First-principles data

When an F atom (bonded to 2 Zn of the surface) of the adsorbed product of the step WF6 → WF5* + F* on ZnO(10-10) (wurtzite, clean surface) (at a coverage of 0.75/nm²) is calculated with PBEsol ΔSCF on r²SCAN+rVV10 geometries (remark: its lab check passed, but had no case like this; the product may have lower forms), the core-level F 1s binding energy (from the vacuum level of the adsorbate-free surface, calibrated to one measured line) is 688.96 eV.

We ran HISS on nitrogen replacing oxygen (N_O) in HfZrO4 (space group Pc) (O site, 2 Hf + 1 Zr neighbours at a mean 2.11 Å, net moment 0 μB at charge +1 and 1 μB at charge 0) (remark: a lower electronic state was found; one charge is never the lowest (negative U); one vibration describes it poorly; the host also self-traps holes; from an extrapolated curve; such barriers missed their lab check, and real ones can be far lower) and found that its Marcus capture barrier (hole capture at charge 0) is 0.12 eV.

When the reaction O-H* + O-Hf(OtBu)3* → (O)2Hf(OtBu)2* + tBuOH (later ligand exchange; following O-H* + Hf(OtBu)4 → O-Hf(OtBu)3* + tBuOH; the grafted Hf is bonded to two O of the surface) on hydroxylated monoclinic HfO2(-111), with 2.3 terminal OH and 2.3 bridging OH per nm² (1.31 nm² cell) is calculated with r²SCAN+rVV10 (remark: may be largely strain; other bonds change too), the zero-point correction to the reaction energy (to the separated products) is 0.00 eV.

When interstitial H near the interface of GeO2 on Ge(111) (1.2 Å into the amorphous GeO2 from interface 1, bonded to 1 O at charge +1, bonded to 1 O at charge -1) is calculated with HSE06 (remark: one site in one model; the H stays a proton, with its electrons on the stack's own atoms; this method missed its lab check; includes rebonding), the mass-weighted displacement ΔQ between the charge states (+1/-1) is 12.8 amu^½ Å.